Simulation summary

## Li2ZnBr4 [Pnma]
r2SCAN+rVV10 results
G-modulus: 12 GPa
Young modulus: 32 GPa

## Ca2AgAu2 intermetallic [No. 71]
r2SCAN meta-GGA results
G-modulus: 22 GPa
Young modulus: 60 GPa

## B20 cobalt monosilicide [No. 198]
DFT-LDA results
G-modulus: 133 GPa
Young modulus: 340 GPa

## titanium rhodium arsenide (TiRhAs) [No. 62]
DFT-LDA results
G-modulus: 91 GPa
Young modulus: 238 GPa

## Na5PS4F2 [No. 38]
r2SCAN+rVV10 results
G-modulus: 15 GPa
Young modulus: 39 GPa

## Hg7Cd8MoSe8S8 [No. 1]
r2SCAN+rVV10 results
G-modulus: 11 GPa
Young modulus: 31 GPa

## hexagonal Mn3Sn [No. 194]
r2SCAN meta-GGA results
G-modulus: 48 GPa
Young modulus: 120 GPa

## lanthanum platinum germanide (LaPtGe) [No. 109]
DFT (PBEsol) results
G-modulus: 32 GPa
Young modulus: 87 GPa

## ZrSbH [No. 187]
r2SCAN meta-GGA results
G-modulus: 82 GPa
Young modulus: 198 GPa

## AuCu3-type ScGa3
r2SCAN meta-GGA results
G-modulus: 42 GPa
Young modulus: 108 GPa

## Ta3NbC4 [Cmmm]
r2SCAN meta-GGA results
G-modulus: 228 GPa
Young modulus: 557 GPa

## lithium aluminate [No. 92]
r2SCAN meta-GGA results
G-modulus: 55 GPa
Young modulus: 139 GPa